Simulation summary

r2SCAN+rVV10 predicts that CsHf20C16Sb8 [P-3m1] has a modulus of rigidity (G) of 35 GPa and a modulus of elasticity in tension of 91 GPa. r2SCAN+rVV10 gives NaFe2(AsO4)(SO4)2 [P-1] a modulus of rigidity (G) of 36 GPa and a modulus of elasticity in tension of 87 GPa. r2SCAN predicts that CaBiZnVO6 [P21/m] has a modulus of rigidity (G) of 32 GPa and a modulus of elasticity in tension of 86 GPa. r2SCAN+U+rVV10 gives BaLa2NiO5 [P-421m] a modulus of rigidity (G) of 42 GPa and a modulus of elasticity in tension of 112 GPa. r2SCAN predicts that ZrNi4Si2 [P42/mnm] has a modulus of rigidity (G) of 92 GPa and a modulus of elasticity in tension of 238 GPa. r2SCAN gives calcium ferrite-type MgAl2O4 [Pnma] a modulus of rigidity (G) of 133 GPa and a modulus of elasticity in tension of 331 GPa. Experiment gives MgAl2O4 (Fd-3m) a shear modulus of 108.2 GPa (300 K, isotropic average from single-crystal moduli). Experiment gives MgAl2O4 (spinel, Fd-3m) a Young's modulus of 237.9 GPa (ceramic, sintered, about 5% porosity). r2SCAN gives Sc3Mg2Zr2Nb4Al9 [R3m] a modulus of rigidity (G) of 82 GPa and a modulus of elasticity in tension of 197 GPa. r2SCAN gives LiSc12(NH)(NH2)5F30 [P1] a modulus of rigidity (G) of 31 GPa and a modulus of elasticity in tension of 69 GPa.